Ru(EtCp)2 adsorbed on TiN(111), with a full layer of O in the places of the next N, coverage 0.68 per nm², intact
functional: r²SCAN+rVV10
remark: an idealized termination; a bond of the surface opens
q_ads (Bader, net): 0.32 e
work function shift upon adsorption: -2.65 eV